Simulation summary

When the solute element Bi at the (100)-oriented free surface of copper (space group Fm-3m, no. 225) (unreconstructed, with the step along [011], on the vicinal (9 -1 1) surface with terraces 11.4 Å wide, one Bi per 7.6 Å of step, with Bi as an adatom on the terrace) is calculated with GGA-PBEsol, the height h above the ideal (unrelaxed) terrace is 1.88 Å and the minimum Bi-Cu distance is 2.63 Å.